crystal & space group & functional & result \\
\hline
Ti₃CuAg₂S₈ & No. 166 & PET-MAD-S 1.6 (machine-learned potential) & Debye temperature ΘD from the average sound velocity 198.4 K \\
GdAl₂Si₂ & No. 164 & HSE & theoretical bandgap energy 0.00 eV \\